otherwise Cl-terminated Si(001)-(2×1), reaction Ge2H6(g) → Ge2H5* + H* (dissociative adsorption) at the two atoms of one dimer (bare Si and bare Si), 2.36 nm² cell by transition-state theory on HSE06-D3(BJ)//r²SCAN+rVV10 (remark: r2SCAN+rVV10 missed its lab check on barriers) → log10(r/s⁻¹) per free site from the gas at 1 Torr and 1000 °C 4.3, lg(k/s⁻¹) for passage over the barrier from the adsorbed state at 400 °C 10.8, lg(k/s⁻¹) for passage over the barrier from the adsorbed state at 600 °C 11.3, lg(k/s⁻¹) for passage over the barrier from the adsorbed state at 800 °C 11.6, lg(k/s⁻¹) for passage over the barrier from the adsorbed state at 1000 °C 11.8
OH-covered a-SiO$_2$ with 4.1 OH nm⁻², reaction O-SiH3* + H2O → O-SiH2(OH)* + H2 (co-reactant's ligand exchange; following O-H* + SiH3(NiPr2) → O-SiH3* + HNiPr2; the grafted Si is bonded to one O of the surface), 1.45 nm² cell by transition-state theory on ωB97M-V//r²SCAN+rVV10 (remark: r2SCAN+rVV10 missed its lab check on barriers; one patch of a glass that a learned potential made) → log10(rate/s⁻¹) per free site from the gas at 1 Torr, 100 °C -10.0, log10(rate/s⁻¹) per free site from the gas at 1 Torr, 200 °C -7.9, log10(rate/s⁻¹) per free site from the gas at 1 Torr, 300 °C -6.7, log10(rate/s⁻¹) per free site from the gas at 1 Torr, 400 °C -5.7, common logarithm of the rate constant in s⁻¹ for the adsorbed reactant to cross the barrier at 100 °C -7.0, common logarithm of the rate constant in s⁻¹ for the adsorbed reactant to cross the barrier at 200 °C -3.5
Si$_{0.5}$Ge$_{0.5}$(100)-(2×1) with its dimer atoms each bearing one H, etch step (*Ge)2(*GeH)SiH + HF(g) → (*Ge)2SiHF + *GeH2 (HF breaking the Si-Ge dimer bond), at a site where one Si atom starts bonded to H at 1.49, Ge at 2.38, Ge at 2.39, Ge at 2.44 Å, 1.22 nm² cell by transition-state theory on r²SCAN+rVV10 (remark: this method missed its lab check on barriers; one random arrangement of the alloy) → log10(rate/s⁻¹) per free site, from the gas at 1 Torr and 25 °C -16.8, log10(rate/s⁻¹) per free site, from the gas at 1 Torr and 250 °C -8.1, log10(rate/s⁻¹) per free site, from the gas at 1 Torr and 600 °C -3.4, lg(k/s⁻¹) at 25 °C, reactant already adsorbed -11.3, lg(k/s⁻¹) at 250 °C, reactant already adsorbed -1.3